First-principles data

[MGGAC] MoCo2Al3 (P4/mmm): density of states within about 0.4 eV of the Fermi level = 0.568 states/eV per atom
[HSE06] BiSbTe2Se2 (Cm), (1+1) SL: calculated band gap = 0.85 eV